According to SCAN+rVV10, Cd2Pb2AsP2Sb (C2) has an E$_{f}$ of 0.07 eV/atom.